{"formula": "ZrSiO4", "sg": "I41/amd", "case": "vacancy of Si, charge -1, spin 1/2, about C1 symmetry, nucleus: O with 1 Si at 1.63 Å and 2 Zr at 2.17 to 2.23 Å, 2.67 Å from the atom with the most spin", "xc": "HSE06", "remark": "the state is in doubt", "¹⁷O principal hyperfine coupling constant (smallest in magnitude) [MHz]": -3.36, "principal component of A(¹⁷O) with the second-largest magnitude [MHz]": -3.50, "largest-magnitude principal value of the ¹⁷O hyperfine tensor [MHz]": -13.1, "core-polarisation term of the isotropic ¹⁷O HFCC [MHz]": 2.33}
{"formula": "scission of SiN(CH3)2* into N(CH3)2* and Si* on an Si-terminated TaSi2(10-12) surface", "xc": "rev-vdW-DF2", "remark": "this method missed its lab check", "forward barrier E_a,fwd, referenced to the adsorbed reactant [eV]": 0.76}
{"formula": "non-crystalline In–Ga–Zn oxide with [In]:[Ga]:[Zn] = 4:1:1", "case": "In atom (with a share of the trapped electrons; neighbours O at 2.14, 2.24, 2.27 and 2.31 Å; nearest metal Zn at 2.80 Å; 2.67 Å from the defect) at interstitial H (charge -1; as a hydroxyl; nearest metals In at 2.3 Å, Zn at 2.4 Å, In at 2.5 Å, Zn at 2.5 Å and In at 2.7 Å)", "xc": "r²SCAN", "remark": "a learned potential made the glass; it may ionize in a larger cell; metals trap two of the electrons, and in HSE06 such forms are almost never as stable as charge +1", "defect-induced increase in the s-electron population of the atom's sphere": 0.18}
{"formula": "scission of SiH3* into SiH2* and H* on the (100) face of the δ phase of Ni2Si terminated by Ni (axes b < a < c)", "xc": "RPBE//rev-vdW-DF2", "forward barrier E_a,fwd, referenced to the adsorbed reactant [eV]": 0.37}
{"formula": "V_Al on Al-terminated I4/mmm Al4Ca(112)", "case": "ideal cut, lowest-energy termination", "xc": "RPBE + transition-state theory with r2SCAN vibrations", "remark": "the same calculation in r2SCAN missed its lab check on pure metals' adatoms", "log10 of the surface-defect hopping diffusivity in cm²/s at 300 °C, parallel to [-110]": -7.9, "log10 of the surface mass-transport diffusivity δD (cm³/s) at 100 °C along [-110], stoichiometric crystal": -29.6, "log10 of the surface mass-transport diffusivity δD (cm³/s) at 300 °C along [-110], stoichiometric crystal": -21.9, "log10 of the surface mass-transport diffusivity δD (cm³/s) at 400 °C along [-110], stoichiometric crystal": -19.8}
{"formula": "monoclinic zirconia", "case": "W substitutional on Zr (W_{Zr}), with the pure elements as reservoirs", "xc": "r2SCAN with HSE06 band edges", "remark": "not checked against measurements", "defect formation energy at mid-gap [eV]": 4.66, "thermodynamically stable charge state at E_F = E_VBM + E_g/2 [e]": 2}
{"formula": "In2O3 (amorphous)", "case": "O atom (bonded to 4 In at 2.14 to 2.28 Å), defect-free, quenched sample 1", "xc": "LAK on r2SCAN geometries", "remark": "such values missed their lab check; a learned potential made the glass", "oxygen-17 quadrupolar coupling C_Q [MHz]": -1.50}
{"formula": "Al2Y", "sg": "Fd-3m", "case": "randomly placed Y vacancies, 5.9 per 100 lattice sites, or 18% of the Y sites", "xc": "LDA on PBEsol geometries", "DOS at E_F [states/(eV atom)]": 0.51}
{"formula": "amorphous SiO2 with 4.1 OH per nm²", "case": "reaction RuCpEt(CO)2 → Ru(C5H5)Et(CO)* + CO (RuCpEt(CO)2 = dicarbonyl(cyclopentadienyl)(ethyl)ruthenium) at a full inhibitor layer of (dimethylamino)trimethylsilane (bound by SiMe3(NMe2) + H* → SiC3H9* + C2H7N; 2.8 per nm²), less one molecule per cell,, 1.45 nm² cell, gas at 10 Pa", "xc": "transition-state theory on HSE06-D3(BJ)//r2SCAN+rVV10", "remark": "not checked against measurements; one patch of a glass that a learned potential made; the slab has a lower form; with estimated vibrations", "log₁₀ of the net reaction rate per surface site (s⁻¹) at 150 °C, side reactions ignored": -21.6, "log₁₀ of the net reaction rate per surface site (s⁻¹) at 250 °C, side reactions ignored": -17.7, "log₁₀ of the net reaction rate per surface site (s⁻¹) at 350 °C, side reactions ignored": -15.0}
{"formula": "clean tungsten (110) surface", "case": "Mo(CO)6 adsorbed on a full inhibitor layer of 1,3-dimethylimidazol-2-ylidene (bound by IMe → C5H7N2* + ½ H2; 3.4 per nm²), 1.48 nm² cell, gas at 10 Pa", "xc": "transition-state theory on rev-vdW-DF2//r2SCAN+rVV10", "remark": "not checked against measurements; with estimated vibrations", "log10 of the equilibrium fractional coverage by the intact molecule at 250 °C, ignoring reactions": -9.1}
{"formula": "activated complex for sulfur diffusion into the aluminum-terminated (100) face of RuAl", "case": "1.4 S atoms/nm², between its most stable site up to 2.15 Å deep and that 2.15 to 4.3 Å deep", "xc": "rev-vdW-DF2", "remark": "the saddle leads to a state with a displaced host atom", "Δr_max (host atoms) [Å]": 1.50, "lattice distortion energy of the host [eV]": 4.78}
{"formula": "HI adsorbate on Ru(0001)", "xc": "r2SCAN+rVV10//rev-vdW-DF2", "remark": "the same calculation in rev-vdW-DF2 missed its lab check; some starts fell apart, so it may be short-lived", "E_ads (negative if bound) [eV]": -0.90}
{"formula": "amorphous phase of HfO2", "case": "one Ar atom, at one cell's lowest site, centred 2.48 Å from the nearest atom of the undisturbed glass, closest contact Ar to O 2.66 Å, at rest", "xc": "r2SCAN+rVV10", "remark": "a learned potential made the glass", "net atomic charge on Ar (Bader) [e]": -0.02, "greatest distance moved by any atom of the glass [Å]": 0.21, "strain energy stored in the glass [eV]": 0.22}
{"formula": "hcp Co", "sg": "P63/mmc", "case": "Ag migration by the vacancy mechanism, path: the lowest for long-range travel within one plane, on Co's site, paired with a vacancy of Co", "xc": "RPBE", "diffusion barrier [eV]": 0.95}
{"formula": "single Cl atom inserted into amorphous Ti35Si22N43", "case": "mean over cells, without zero-point energy", "xc": "r²SCAN", "remark": "not checked against measurements; a most stable site has a host atom moved to another place, and a lower one may have been missed; the glass itself settled at a site, which makes this unsure; the chain of hops may not join up in DFT; for H in metallic glasses such barriers are mostly above the measured ones; a learned potential made the glass", "activation energy for diffusion [eV]": 3.84}
{"formula": "atomic Cl adsorbed on Si(100)-(2×1), with one NH2 and one H on each dimer, and every NH2 on the same side of the row", "case": "coverage 0.85 per nm²", "xc": "r2SCAN+rVV10", "remark": "a self-trapped state could be lower; the gap nearly closes, so it's sensitive to the cell and method; a bond of the surface opens", "vacuum level shift ΔE_vac due to adsorption [eV]": 0.05, "adsorbate spin magnetic moment from Hirshfeld partitioning (absolute value) [μ_B]": 0.03}
{"formula": "gaseous HfHF", "case": "name: fluorohydridohafnium", "xc": "ωB97X-D3(BJ)", "zero-point energy [eV]": 0.168}
{"formula": "one added water molecule (whole or as two hydroxyls) in amorphous In-Zn oxide (In:Zn = 5:1)", "case": "charge 0, as two hydroxyls, with O bonded to In at 2.23 Å, In at 2.32 Å, In at 2.50 Å, and O bonded to In at 2.14 Å, In at 2.31 Å, In at 2.41 Å", "xc": "r²SCAN", "remark": "a learned potential made the glass", "highest local vibrational mode frequency of the defect (harmonic, frozen host) [1/cm]": 3679, "mean atoms-in-molecules (AIM) charge of that oxygen [e]": -1.28}
{"formula": "intermediate that forms when the F⁻ ion cleaves the Si–O bond of an aqueous Si(OH)3-OSi(OH)3 cluster representing SiO2", "case": "4 further explicit waters, etchant at 1 mol/L, associative path; at this point: adduct", "xc": "B3LYP-D4/C-PCM", "distance between the central Si and the leaving O [Å]": 1.715, "Si–F bond distance (new bond) [Å]": 1.760, "angle θ between the newly formed bond and the bond to the leaving group (LG) [°]": 179}
{"formula": "surface reaction CCHCHCO_ads → CCHCHC_ads + O_ads on Rh(111) with 6.0 × 10¹⁴ cm⁻² of preadsorbed O", "case": "1.01 nm² cell", "xc": "RPBE//rev-vdW-DF2", "remark": "the layer rearranges into a higher form than its reference, and a lower one may exist", "forward barrier E_a,fwd, referenced to the adsorbed reactant [eV]": 2.60, "activation barrier for the back reaction starting from separately adsorbed products [eV]": 1.57, "transition-state energy relative to that on the clean surface, both referenced to the gas phase [eV]": 1.60}
{"formula": "amorphous In-Ga oxide (In:Ga = 1:1)", "case": "O atom (bonded to 2 In and 1 Ga at 1.83 to 2.16 Å), defect-free, quenched sample 2", "xc": "HSE06 on r2SCAN geometries", "remark": "such values missed their lab check; a learned potential made the glass", "oxygen-17 quadrupolar coupling C_Q [MHz]": -2.77}
{"formula": "amorphous InZnO_x (In/Zn = 1/5)", "case": "In atom (neighbours O at 2.09, 2.10, 2.13, 2.15 and 2.32 Å; nearest metal Zn at 2.90 Å; 4.39 Å from the defect) at interstitial H (charge 0; as H on metal; nearest metals Zn at 1.7 Å, Zn at 2.2 Å, Zn at 2.6 Å, In at 2.6 Å and Zn at 2.6 Å)", "xc": "HSE06 on r2SCAN geometries", "remark": "a learned potential made the glass; this method's Ga and In couplings were 30 to 70% too small in two measured radicals; the isotropic part lacks core polarization; this form is never the stable one in HSE06", "¹¹⁵In isotropic hyperfine coupling constant [MHz]": 55.3, "weakest principal hyperfine coupling to the indium-115 nucleus [MHz]": 50.7, "principal hyperfine parameter A_ii of ¹¹⁵In (second largest in magnitude) [MHz]": 50.8, "¹¹⁵In hyperfine coupling tensor principal component (largest in magnitude) [MHz]": 64.4}
{"formula": "an isolated pair of neutral Na and Mo atoms", "case": "lowest electronic state found, relative to the separate atoms", "xc": "scalar-relativistic LDA", "remark": "not checked against measurements", "E_int at R = 0.2 Å [eV]": 8686.5, "E_int at R = 0.25 Å [eV]": 5374.4, "E_int at R = 0.3 Å [eV]": 3496.5, "E_int at R = 0.35 Å [eV]": 2390.5, "E_int at R = 0.4 Å [eV]": 1707.0, "E_int at R = 0.45 Å [eV]": 1255.2}
{"formula": "a-SiO_x with x = 1.5 (simulation cell: Si44O66)", "case": "reaction Si-O + H2O → Si-OH + H-O of one molecule with one Si-O bond, at one 1.64 Å bond picked for a low transition state, with the attacked Si bonded to 3 O and 1 Si, and the leaving O to 2 Si at an angle of 141° to the bond, with the molecule beside it, before it reacts", "xc": "r2SCAN+rVV10", "remark": "the glass is a bond-switching model", "QTAIM charge of the attacked Si center [e]": 2.18, "QTAIM charge of the leaving O atom [e]": -1.64, "partial charge (Bader) on the molecule's O [e]": -1.25, "QTAIM charge of the transferred H atom [e]": 0.61}